First-principles data

Task: estimate the HSE06 result for CaCoGe₂O₆ (C2/c).
Answer: calculated smallest direct gap 3.46 eV, theoretical density 4.69 g/cm^3 and formation energy ΔEcp relative to the most competing phases -3 meV atom⁻¹

Task: estimate the the study of a defect (r2SCAN, against HSE06's band edges) result for a calcium interstitial defect in hexagonal SrAl₂O₄ (P6₃).
Answer: defect formation energy at mid-gap under the most favorable growth conditions -1.79 eV and interstitial formation energy at mid-gap (elemental reference) -2.69 eV

Task: estimate the r2SCAN result for MnAl₃ (P-1) (no spin).
Answer: calculated band gap 0.0 eV
In the lab, MnAl3 (phase not stated) shows a band gap of 0 eV (metallic, no gap).

Q: What does G0W0@r2SCAN (with r2SCAN's spin-orbit coupling added) give for Sr2MgWO6 (I4/m)?
A: The smallest direct bandgap in single-shot GW (G₀W₀) with spin–orbit effects is 5.07 eV and the calculated difference between the direct and fundamental band gaps (G0W0+SOC) is 0.02 eV.

Task: estimate the r2SCAN result for BaPr2NiO5 (Immm).
Answer: elastic shear modulus 60 GPa and E 155 GPa

Task: estimate the r2SCAN result for Sc₃BO₆ (Cmc2₁).
Answer: bulk modulus B0 175 GPa

Task: estimate the r2SCAN result for Li2C2O4 (P21/c).
Answer: bulk modulus B0 30 GPa

Task: estimate the r2SCAN+rVV10, against HSE06's band edges result for Co on Cu's site in CuGaTeSe (I212121).
Answer: donor CTL below the CB minimum 0.73 eV, min(ET − EV, EC − ET) for the deepest defect level 0.50 eV, defect-related photoluminescence (PL) peak energy 0.60 eV and classical barrier for nonradiative carrier capture 0.74 eV

Q: What does PBEsol give for a neutral gallium-site vacancy in GaAlSb₂ (R3m)?
A: The ΔM_tot per vacancy is 0.00 μ_B.

Task: estimate the r2SCAN+rVV10 result for TlCu₂Te₃ (Cc).
Answer: elastic shear modulus 16 GPa and E 43 GPa

Q: What does r2SCAN give for Dy₅Ge₃C (P6₃/mcm) (remark: 4f moments left out)?
A: The magnetization M is 0.0 μ_B/atom.

Task: estimate the RPBE result for a (010)-oriented surface of GaAlTe₃ (Cc) (remark: relaxed again to a volume 12% larger than its try's).
Answer: RPBE adsorption energy of H 0.49 eV

Q: What does HSEsol give for SrMg₇Hg₈Cd₁₆Se₃₂ (P-42m)?
A: The heat of formation is -0.8 eV/atom.

Task: estimate the r2SCAN result for Nb36MnSi23 (Pmm2).
Answer: largest local moment 2.91 μ_B, magnetic polarization J 0.03 T, Fermi-level spin polarization magnitude 5 % and FM stabilisation energy against the most favourable competing order 5 meV per magnetic atom

Task: estimate the derived from HSE06, and from the study of self-trapping (r2SCAN+rVV10, with the carrier's self-interaction removed), with any spin-orbit correction result for Ti(CO₃)₂ (P2₁/c).
Answer: calculated separation of the self-trapped hole level from the CBM (any SOC correction included in the gap) 1.63 eV

Task: estimate the r2SCAN result for Zr₂Ni₂As₃ (C2/m).
Answer: average volume per atom 17 Å^3/atom

Task: estimate the r2SCAN result for the (01-11) surface of PtAg2 (P-3m1).
Answer: surface energy σ 1.1 J/m²

Q: What does HSE06 give for InGa₂AlO₆ (P-1)?
A: The average volume per atom is 11 Å^3/atom.

Task: estimate the r2SCAN result for GdHfRh2 (Fm-3m) (remark: the magnetic order is undecided).
Answer: largest local moment 7.05 μ_B, magnetic polarization J 1.11 T, Fermi-level spin polarization magnitude 13 % and FM stabilisation energy against the most favourable competing order 3 meV per magnetic atom

Task: estimate the r2SCAN result for LaCo₂ (P6/mmm).
Answer: elastic shear modulus 37 GPa and E 97 GPa

Q: What does r2SCAN+rVV10 give for ZrBi₂ (Pnnm)?
A: The elastic shear modulus is 44 GPa and the E is 111 GPa.

Q: What does r2SCAN give for CuAlSeS (Cc)?
A: The ε∞ (r2SCAN) is 6.47.

Q: What does HSE06 give for durangite (NaAl(AsO₄)F)?
A: The calculated band gap is 6.1 eV.

Q: What does r2SCAN give for the (10-11) surface of PbSn15S32 (R-3m)?
A: The surface energy σ is 0.4 J/m².

Task: estimate the r2SCAN result for InVO₄-III.
Answer: heat of formation -2.3 eV/atom

Q: What does HSE06 give for SrTiSi₂O₇ (Cmcm)?
A: The magnetization M is 0.0 μ_B/atom.

Q: What does r2SCAN+rVV10 give for L12 Ag₃Au (Pm-3m)?
A: The magnetization M is 0.0 μ_B/atom.

Task: estimate the r2SCAN result for MgV₄O₁₀ (P2₁/m).
Answer: elastic shear modulus 30 GPa and E 79 GPa

Q: What does RPBE give for the (10-12) surface of Sc3Sb2S (P-3m1)?
A: The RPBE adsorption energy of H₂O is -0.50 eV.

Task: estimate the HSE06 result for Ca₃Cu₁₂MgSn₁₆O₄₈ (Fmm2).
Answer: theoretical density 6.62 g/cm^3 and formation energy ΔEcp relative to the most competing phases 38 meV atom⁻¹

Q: What does r2SCAN give for MgRh₆Si₃Sb (P-6m2)?
A: The elastic shear modulus is 68 GPa and the E is 184 GPa.

Q: What does r2SCAN+rVV10 give for C₆O₃N₆ (P2₁)?
A: The bulk modulus B0 is 11 GPa.